First-principles data

| crystal | system | method | result |
|---|---|---|---|
| gas-phase transition state of RhH(CO)<sub>4</sub> + SiH<sub>3</sub>N(CH<sub>3</sub>)<sub>2</sub> -> Rh(N(CH<sub>3</sub>)<sub>2</sub>)(CO)<sub>4</sub> + SiH<sub>4</sub> (ligand exchange) | singlet path | ωB97X-D3(BJ) | incipient Si–H bond distance 1.48 angstrom; Mayer bond order of the forming Si-H bond 0.93 |
| exchange reaction SiHCl<sub>3</sub>(g) + SnCl<sub>4</sub>(g) → SiCl<sub>4</sub>(g) + SnHCl<sub>3</sub>(g) | - | ωB97X-D3(BJ) | bond length r(Si–H) (reactant 1, reacting bond) 1.47 angstrom; Mayer bond index for the Si-H bond that reacts in the first reactant 0.94; Hirshfeld atomic charge on silicon in reactant 1 0.35 e; length of the reacting Sn–Cl bond in the second reactant 2.28 angstrom; Mayer bond order of the reacting Sn-Cl bond in the second reactant 1.04; net atomic charge of Sn in the second reactant from Hirshfeld analysis 0.56 e |
| the second transition state in the aqueous cleavage of the Si-H bond of SiH2(NH2)-H (a cluster model of hydrogen-rich nitride or polysilazane) by OH⁻ | 3 further explicit waters, etchant at 1 mol/L, associative path; at this point: H transfer | B3LYP-D4/C-PCM | internuclear distance of the scissile Si–H bond to the leaving group 1.512 angstrom; magnitude of the imaginary frequency ν‡ 855 cm⁻¹ |